| crystal | symmetry | case | theory | remark | formation energy per atom [eV/atom] |
|---|---|---|---|---|---|
| intermetallic ZrTiMn₂Co₂ | P4̄m2, #115 | m/n superlattice, m = 2, n = 2 | BLYP | doubtful: it includes the strain energy of another functional's geometry | -0.23 |